Task: estimate the r²SCAN result for the (011) surface of KMo2SbO8 (P-1).
Answer: surface energy 0.19 J/m2

Task: estimate the r2SCAN+U ΔSCF, scaled to measurement result for cubic Ac3Al5O12 (No. 230).
Answer: estimated energy of Ce³⁺'s lowest 4f-5d absorption 2.49 eV

Task: estimate the r²SCAN result for monoclinic BaIn2P2 (No. 11).
Answer: electronic permittivity by r2SCAN 10.84

Task: estimate the r2SCAN+rVV10 result for the (11-1) surface of TlLa(CO3)2 (C2/c) (remark: perhaps lowered by a distortion).
Answer: surface energy 0.45 J/m2

Q: What does HSE give for rhombohedral Ba3SeO6 (No. 148)?
A: The volume is 15.7 Å³/atom.

Task: estimate the r²SCAN result for anti-Th3P4-type La4Bi3(2 1 1).
Answer: adsorption energy of whole H2 in r2SCAN -0.21 eV

Task: estimate the CCSD(T) on pairs of molecules (with Hartree-Fock, MP2 and D4 for the rest) result for orthorhombic As4Se3 (No. 62).
Answer: lattice energy by CCSD(T) 126 kJ/mol

Task: estimate the r²SCAN result for orthorhombic Ta3Mo (No. 71).
Answer: density 15.28 g/cm³, energy above competing phases 7 meV/atom, cohesive energy 7.49 eV/atom and states at Fermi level 0.88 per eV per atom

Q: What does r²SCAN give for hexagonal TmPd6Si4 (No. 187)?
A: The energy of formation is -0.80 eV/atom.

Q: What does r²SCAN give for orthorhombic Zr3SiN(1 3 0) (No. 63)?
A: The surface energy is 1.72 J/m2.

Task: estimate the r2SCAN+rVV10 result for tetragonal AgCu2SbSe4 (No. 121).
Answer: computed band gap 0.00 eV

Q: What does r²SCAN give for Th6Mn23-type Zr6Fe23(1 0 0) (remark: on the Zr4Fe3 side of (100), O next to Fe and Zr, H to Zr)?
A: The energy of H2O's fragments side by side in r2SCAN is -3.29 eV.